Simulation summary

Calculations on AsSb2Te (R-3m) with HSE06 yield a theoretical VBM–CBM gap of 0.00 eV.
With M11, we obtain for AgScSe4Sn2 (P-1) (atomic ordering with P2/m symmetry) a theoretical VBM–CBM gap of 4.70 eV.
Calculations on AlF8Nb (Amm2) with evGW0@r2SCAN yield a theoretical VBM–CBM gap of 10.47 eV.
Calculations on Al3LaPd2RhY2 (Amm2) (uniaxial [001] strain of -1.5%) with PBEsol yield a theoretical VBM–CBM gap of 0.00 eV.
With HSE12s, we obtain for CeFeGa2 (Cmcm) (remark: doubtful: it relaxed to a cell whose proportions differ from the given one's by over 8%) a theoretical VBM–CBM gap of 0.00 eV.
With HSE06, we obtain for Ba2Co3O2Sb2 (I4/mmm) a theoretical VBM–CBM gap of 0.00 eV.
With r2SCAN, we obtain for TiZrCN (R3m) (-2.4% uniaxial strain along [1-100], other dimensions held) a theoretical VBM–CBM gap of 0.00 eV.
Calculations on L10 CoPt (-2.25% (001) biaxial strain, out-of-plane dimension fixed) with OFR2 yield a theoretical VBM–CBM gap of 0.00 eV. When unstrained CoPt (phase not stated) is measured, the band gap is 0 eV (metallic, no gap).
Calculations on Pb2S2SeZn (Cmc2_1) ((001) biaxial strain, ε = -1.5%) with HSE06 yield a theoretical VBM–CBM gap of 1.52 eV.
With HISS, we obtain for MoPdPt (Cmmm) a theoretical VBM–CBM gap of 0.00 eV.
Calculations on Ga4SSe3 (P6_3mc) (uniaxial [1-100] strain of +1.2%) with HSE06+D3(BJ) yield a theoretical VBM–CBM gap of 1.89 eV.
Calculations on CrF6K (R-3) (120° spin-spiral state) with HISS yield a theoretical VBM–CBM gap of 4.08 eV.
With r2SCAN+rVV10, we obtain for Fe2Ge3Mn (Cmmm) a theoretical VBM–CBM gap of 0.00 eV.
With GW (G0W0@r2SCAN), we obtain for C4H5NO3 (P2_12_12_1) (P = 4 GPa) a theoretical VBM–CBM gap of 7.01 eV.
With HSE06, we obtain for Ni2O8PSb (Imm2) (remark: doubtful) a theoretical VBM–CBM gap of 1.29 eV.
Calculations on Hg4SrAs2 (R-3m) (-2.4% uniaxial strain along [11-20]) with HSE06 yield a theoretical VBM–CBM gap of 0.00 eV.